{"formula": "bare RuAl(110) surface", "case": "C atom (bonded to H and 2 C, and to Ru of the surface; one of 3 alike) of intact adsorbed CoCp2, areal coverage of 1.00 per square nanometer", "xc": "r2SCAN+rVV10", "remark": "partly dissociated, with a bond stretched by over 18%; may be in another magnetic state; at best metastable, as a reacted form is lower", "bond length C-H [Å]": 1.09, "shortest bond length C-C [Å]": 1.46, "longest bond length C-C [Å]": 1.47, "bond length C-Ru (to the surface) [Å]": 2.18, "height above the adsorbate-free surface's top heavy atom [Å]": 2.3}
{"formula": "a shorted capacitor of wurtzite Al0.86Sc0.14N (0001) between Ti(0001) electrodes", "case": "8 cation planes thick, ordered alloy with zigzag chains of the rarer cation, hcp Ti strained to fit the film, single domain", "xc": "PBEsol with a finer k-mesh on r2SCAN+rVV10 geometries", "remark": "the same calculation in HSE06 missed its lab check; an interface reacted", "electron barrier (interface that the polarization points away from) [eV]": 0.62, "electron barrier (interface that the polarization points toward) [eV]": 1.62, "hole barrier (interface that the polarization points away from) [eV]": 2.78, "hole barrier (interface that the polarization points toward) [eV]": 1.78}
{"formula": "baddeleyite-type hafnium oxide", "case": "nearest-neighbor W_{Hf}–Mg_{Hf} pair, charge -1, spin 1/2, about C1 symmetry, nucleus: O with 1 W at 1.96 Å, 1 Hf at 2.03 Å and 1 Mg at 2.04 Å, 1.96 Å from the atom with the most spin", "xc": "r2SCAN on HSE06 geometries", "remark": "in a test radical the isotropic part was over 25% off the all-electron value", "isotropic ¹⁷O hyperfine coupling a [MHz]": -3.96, "axial ¹⁷O hyperfine coupling b (A∥ = a + 2b) [MHz]": -5.55}
{"formula": "bare β-Ga2O3 (010) surface", "case": "surface Ga atom (bonded to 5 O; 1.7 Å below the adsorbate-free surface's top heavy atom) beside reacted B2H6 (split into B2H5 (on O) and H (on Ga)), areal coverage of 0.73 per square nanometer", "xc": "r2SCAN ΔSCF on r2SCAN+rVV10 geometries", "remark": "its lab check passed, but had no case like this; the surface is metastable, as it has a lower form; other products may be lower", "core-level Ga 2p3/2 binding-energy shift (relative to the substrate's own line) [eV]": 0.06, "initial-state part of the Ga 2p3/2 shift (relative to the substrate's own line) [eV]": 0.06, "final-state (screening) part of the Ga 2p3/2 shift (relative to the substrate's own line) [eV]": 0.00}
{"formula": "bare (111)-oriented copper surface", "case": "N atom (in C8H24N4Ta; bonded to 2 C and Ta; one of 4 alike) of the adsorbed product of the step Ta(NMe2)5 → Ta(NMe2)4* + NMe2*, areal coverage of 1.14 per square nanometer", "xc": "RPBE ΔSCF on r2SCAN+rVV10 geometries", "remark": "not checked against measurements; the product may have lower forms; the hole is probably overscreened in this small cell", "core-level N 1s binding-energy shift (relative to N bonded to 2 C and Ta in gaseous Ta(NMe2)5, a mean over 5 such atoms, after adding the adsorbate-free surface's work function) [eV]": 0.78}
{"formula": "Cu in place of one Ru atom in the top plane of the Ru(10-11) surface", "xc": "rev-vdW-DF2", "height of Cu above the clean surface's top atoms [Å]": 0.07, "displacement of Cu from the lattice site [Å]": 0.10, "distance from Cu to the nearest Ru [Å]": 2.65, "Bader charge of Cu [e]": 0.02, "largest displacement of a host atom [Å]": 0.04}
{"formula": "nitrided SiO2 film on the polar 4H-SiC surfaces", "case": "C atom (bonded to 2 H at 1.08 to 1.10 Å and 2 Si at 1.96 to 1.99 Å; bonded to the added H; 0.7 Å into the amorphous SiO2 from the interface at the Si face (0001) of 4H-SiC) at interstitial H (charge +1; 1.1 Å into the amorphous SiO2 from the interface at the Si face (0001) of 4H-SiC) in a stack", "xc": "r2SCAN ΔSCF on HSE06 geometries", "remark": "atoms' shifts narrowly missed their lab check; one small model of the interface", "core-level C 1s binding-energy shift (relative to the same atom without the defect) [eV]": 0.51}
{"formula": "diamond (carbon)", "case": "nearest-neighbor S_{C}–N_{C} pair, charge 0, spin 1/2, about Cs symmetry, nucleus: C with 4 C at 1.53 to 1.58 Å, 2.95 Å from the atom with the most spin, mean of 2 alike", "xc": "DD-PBE0 on HSE06 geometries", "remark": "this charge is never the stable one", "isotropic ¹³C hyperfine coupling a [MHz]": 51.0, "axial ¹³C hyperfine coupling b (A∥ = a + 2b) [MHz]": 0.86, "net spin on the atom (in its Voronoi cell) [electrons]": 0.012}
{"formula": "A-type lanthanum oxide", "case": "N_{i} defect, Δμi = 0 for all elements, relative to the elemental phases", "xc": "hybrid DFT (HSE06)", "remark": "a lower state may be missing; not checked against measurements", "formation energy with Fermi level at valence band top (charge +2) [eV]": -0.27}
{"formula": "second transition state in the aqueous cleavage of the Si-C bond of SiF3-CH2OH (a cluster model of a low-k film, as made or after a plasma) by F⁻", "case": "3 further explicit waters, etchant at 1 mol/L, associative path; at this point: Si-O forms", "xc": "B3LYP-D4/C-PCM", "Si-C distance (bond to the leaving group) [Å]": 1.905, "magnitude of the imaginary frequency [cm-1]": 65, "Si-O distance (forming bond) [Å]": 2.772, "angle between the forming bond and the bond to the leaving group [degrees]": 79}
{"formula": "α-cristobalite SiO2(101) surface with 4.9 single silanol groups/nm²", "case": "reaction O-H* + GeF4 → O-GeF3* + HF (first ligand exchange), cell area 1.63 nm²", "xc": "r2SCAN+rVV10", "remark": "the saddle covers only part of the step", "H-F distance at the transition state (a bond that the reaction forms) [Å]": 1.56, "Ge-O distance at the transition state (a bond that the reaction forms) [Å]": 1.82, "H-O distance at the transition state (a bond that the reaction forms) [Å]": 1.06, "O-H distance at the transition state (a bond that the reaction breaks, shorter of two) [Å]": 1.01, "O-H distance at the transition state (a bond that the reaction breaks, longer of two) [Å]": 1.52, "Ge-F distance at the transition state (a bond that the reaction breaks) [Å]": 1.83}
{"formula": "wurtzite AlN with Y on 33.3% of the cation sites", "case": "(0001) film at +1% biaxial strain, one quasi-random Al32Y16N48 cell, uniform polarization reversal through the layered hexagonal structure", "xc": "DFT (PBEsol)", "spontaneous polarization (half the charge switched along c) [μC/cm²]": 98.1}
{"formula": "hydroxylated bixbyite In2O3(111), with 3.4 bridging OH per nm²", "case": "reaction O-H* + Si2Cl6 → O-Si(SiCl3)Cl2* + HCl (first ligand exchange; SiCl3 = trichlorosilyl), 1.78 nm² cell", "xc": "RPBE//r2SCAN+rVV10", "remark": "not checked against measurements; a more strongly bound state lies off this path", "adsorption energy before reaction (negative if bound) [eV]": 0.20}
{"formula": "4H-silicon carbide", "case": "nearest-neighbor F_{i}–O_{C} pair, 4H polytype, charge 0, Cs symmetry, atom: the defect's F, with 2 Si and 1 O as neighbours", "xc": "DFT (r2SCAN)", "remark": "may depend on the cell's size and k-points", "on-site force constant (stiffest axis, with all other atoms held) [eV/Å²]": 19.7, "on-site force constant (middle axis, with all other atoms held) [eV/Å²]": 12.6, "on-site force constant (softest axis, with all other atoms held) [eV/Å²]": 5.20}
{"formula": "unpassivated germanium (100) in the p(2×2) tilted-dimer structure", "case": "I atom (in I2Si; bonded to Si, and to Ge of the surface; one of 2 alike) of reacted SiI4 (split into I2Si (on Ge) and 2 × I (on Ge)), areal coverage of 0.78 per square nanometer", "xc": "r2SCAN+rVV10", "remark": "other products may be lower", "bond length I-Si [Å]": 2.74, "bond length I-Ge (to the surface) [Å]": 2.77, "height above the adsorbate-free surface's top heavy atom [Å]": 2.1}
{"formula": "3C-gallium phosphide", "case": "W_{Ga} defect, charge +1, spin 1, about Td symmetry, nucleus: P with 4 Ga at 2.35 to 2.37 Å, 4.54 Å from the atom with the most spin, mean of 12 alike", "xc": "PBEsol on HSE06 geometries", "net spin on the atom (in its Voronoi cell) [electrons]": 0.006}